Calculated properties

* tetragonal CuMgSe₄Zn₂ in I4̄2m: AM05 (remark: doubtful: it includes the strain energy of another functional's geometry) formation energy from the elements -0.59 eV/atom
* tetragonal CaGaN₃Sr₂ in P4/mmm, under +1.8% shear between [110] and [001]: r²SCAN+D4 strain-induced change in total energy 0.606 meV per atom, shear component of the stress tensor 0.592 GPa
* rhombohedral C₂CaCdN₄ in R3̄m, (1,1) superlattice: HLE17 harmonic mean of the directional hole effective masses 1.166 mₑ
* rhombohedral Mg₃Zr₂ in R3̄m, ε_biax = +3% in the (0001) plane: DFT-r2SCAN min. optical phonon freq. at Γ (imag. as negative) 66.51 cm-1
* orthorhombic CdPb₃Te₄ in Pmmm, ε_biax = +1% in the (001) plane: DFT-HSE06 (remark: doubtful: the gap is so narrow that the bands may be crossed or inverted) calculated bandgap energy 0.13 eV
* BaSr2CaSe4 in Cmmm: SCAN+rVV10 (remark: doubtful) effective mass of electrons 0.40 mₑ
* MnFe2In in Fm-3m: DFT-PBEsol (remark: not the ground state) magnetic moment 1.59 μB per atom
* hexagonal CuNi₂Ru in P6̄m2, ε_biax = +1% in the (112̄0) plane: DFT-r2SCAN calculated bandgap energy 0.00 eV
* tetragonal AlAs₂Ga₂P in I4̄m2, at p = 0.5 GPa: DFT-HSE06 calculated lowest direct bandgap 2.260 eV
* hexagonal Ag₃Ti in P6₃/mmc, ε_biax = +1% in the (0001) plane: DFT-r2SCAN (remark: doubtful; without LO-TO splitting) highest phonon wavenumber at q = 0 (without LO–TO splitting) 204 cm-1
* rhombohedral AgLuSSe in R3̄m: DFT-HSE06 calculated bandgap energy 2.26 eV
* L12 Cu₃Pt, +2.4% biaxial strain parallel to (001), zero out-of-plane strain: DFT-HSE06 density of electronic states g(E) within roughly 0.2 eV on either side of the Fermi level 0.278 states/eV per atom, average electron speed at the Fermi level 8.738 10⁵ m/s, strain-induced change in total energy 14.30 meV per atom, mean in-plane stress σ_∥ (positive = tensile) 6.962 GPa
* tetragonal GeMgRb₂Te₄ in I4̄2m: HISS calculated bandgap energy 1.93 eV
* rhombohedral Sc₂SeSn in R3̄m, fixed Sc₂GeSe cell: DFT-r2SCAN density of electronic states g(E) within roughly 0.2 eV on either side of the Fermi level 0.331 states/eV per atom, average electron speed at the Fermi level 4.752 10⁵ m/s
* tetragonal ordered Cd₀.₅Hg₀.₅Se in I4̄2d: DFT-r2SCAN mass density 6.698 g/cm3, mean distance to the closest neighbouring atom 2.661 Å, lattice parameter along the a axis 6.154 Å, c-axis lattice parameter 12.33 Å, mean Se-site bond distance (CN = 4) 2.667 Å
* rhombohedral LiOTl in R3̄m: DFT (LDA) effective mass of electrons 0.47 mₑ